Q: What does PET-OMat-S (machine-learned potential) give for LaScAsTe [R3m]?
A: The lowest optical phonon at the zone centre (negative if imaginary) is 100.2 cm⁻¹.